First-principles data

Formula  Symmetry  Method  Result
As2 Cs2 In1 Rb1  Ibam  r2SCAN+rVV10  energy of formation -0.63 eV per atom
Mg12 Y1  I4/mmm  r2SCAN  electrons outside the atoms per formula unit 9.11